Computed values

r2SCAN predicts that OsHg in P4/mmm has a largest local moment of 1.60 μB, a volume magnetization μ_0M of 0.58 T, a Fermi-level spin polarization magnitude of 30 % and a magnetic energy difference ΔE = E_other − E_FM (lowest-energy other order) of 43 meV per magnetic atom. r2SCAN+U gives MgNiO2 in No. 123 a bulk modulus B_0 of 189 GPa. HSEsol gives Cs2Zn3TeS3 in C2 a magnetic moment of 0.00 μB/atom. r2SCAN predicts that Mn3CuZn in No. 107 has a largest local moment of 3.78 μB, a volume magnetization μ_0M of 0.61 T, a Fermi-level spin polarization magnitude of 28 % and a magnetic energy difference ΔE = E_other − E_FM (lowest-energy other order) of -162 meV per magnetic atom. r2SCAN+U predicts that ZnFeSiO4 in No. 74 has a magnetic moment of 0.00 μB/atom. r2SCAN predicts that Ti2VC2 in No. 70 has a D_calc of 4.96 g/cm3, a formation energy with respect to competing phases of 34 meV/atom, an E_coh of 6.66 eV atom⁻¹ and an electronic density of states at the Fermi level N(E_F) of 0.43 per eV per atom. r2SCAN gives CuGe4P3 in No. 25 a D_calc of 4.63 g/cm3, an E_coh of 3.79 eV atom⁻¹ and an electronic density of states at the Fermi level N(E_F) of 0.04 per eV per atom. r2SCAN gives La2ScTiO6 in P21/c a computed bandgap of 0.34 eV. r2SCAN predicts that MgIr2O6 in No. 136 has a formation energy of -1.35 eV atom⁻¹. HSE06 predicts that CsLuS2 in No. 194 has a formation energy of -1.98 eV atom⁻¹. PBE predicts that Cu2HfS3 in No. 157 has a formation energy of -0.87 eV atom⁻¹. r2SCAN gives hexagonal Fe2P a D_calc of 7.21 g/cm3, a formation energy with respect to competing phases of 19 meV/atom, an E_coh of 4.55 eV atom⁻¹ and an electronic density of states at the Fermi level N(E_F) of 0.45 per eV per atom. When it is measured, the density is 6.9 g/cm³ (X-ray).